Computed values

| Formula | Space group | Case | Method | Remark | Result | expt. |
|---|---|---|---|---|---|---|
| In2GaAlO6 | P-6m2 | - | PBEsol | - | lowest optical phonon at the zone centre (negative if imaginary) 87.41 cm⁻¹; mean electronic relative permittivity 4.231; long-wavelength refractive index (mean over directions) 2.057; birefringence (extraordinary less ordinary index) -0.022 | - |
| trigonal HgSiNP | P3m1 | ε_[11-20] = -1.5%, uniaxial | PBE | - | lowest optical phonon at the zone centre (negative if imaginary) 60.95 cm⁻¹ | - |
| trigonal Cd₂Zn₆S₇Se | P3m1 | - | Stillinger-Weber (force field) | - | lowest optical phonon at the zone centre (negative if imaginary) 31.35 cm⁻¹ | - |
| K2TlIn | F-43m | - | PBE+D3(BJ) | - | lowest optical phonon at the zone centre (negative if imaginary) 72.34 cm⁻¹ | - |
| 4H-metallic silver | P6₃/mmc | ε = +1.5% along [1-100], all other strain components zero | MACE-MPA-0 (machine-learned potential) | - | lowest optical phonon at the zone centre (negative if imaginary) 44.42 cm⁻¹ | - |
| rhombohedral Sr₂Hg₄CdSn | R-3m | - | PBE | - | lowest optical phonon at the zone centre (negative if imaginary) 24.88 cm⁻¹ | - |
| hydrophilite (calcium dichloride) | - | - | PBEsol | - | lowest optical phonon at the zone centre (negative if imaginary) 42.49 cm⁻¹; mean electronic relative permittivity 2.882; long-wavelength refractive index (mean over directions) 1.698 | refractive index 1.605 (hydrophilite, at 589 nm) |
| rhombohedral MgZnO₂ | R-3m | ε_[11-20] = +1.5%, uniaxial | r²SCAN | - | lowest optical phonon at the zone centre (negative if imaginary) 108.4 cm⁻¹; mean electronic relative permittivity 3.773; long-wavelength refractive index (mean over directions) 1.942 | - |
| hexagonal AlBNAs | P-6m2 | at p = 4.5 GPa | PET-OMAD-S+D3(BJ) (machine-learned potential) | - | lowest optical phonon at the zone centre (negative if imaginary) -213.7 cm⁻¹ | - |
| rhombohedral In₂Ga₂SbAs₃ | R3m | - | PET-OMat-S (machine-learned potential) | - | lowest optical phonon at the zone centre (negative if imaginary) 32.59 cm⁻¹ | - |
| cubic Mg₂OsH₆ | Fm-3m | - | PBEsol | - | lowest optical phonon at the zone centre (negative if imaginary) 180.6 cm⁻¹; mean electronic relative permittivity 5.216; long-wavelength refractive index (mean over directions) 2.284; birefringence (extraordinary less ordinary index) 0.000 | - |
| EuSn3 | Pm-3m | - | r²SCAN | not the ground state | lowest optical phonon at the zone centre (negative if imaginary) -25.62 cm⁻¹ | - |